Calculated properties

## C vacancy near the SiO₂-covered polar faces of 4H-SiC, 5.8 Å into the 4H-SiC from interface 2, the C face, (000-1), of 4H-SiC against SiO2, at a site bonded to 4 Si
HISS results
remark: one site in one model; a metastable level in HSE06; the same calculation in HSE06 missed its lab check
transition level above valence band of 4H-SiC (0/-1): 3.18 eV
transition level above valence band of 4H-SiC (-1/-2): 3.05 eV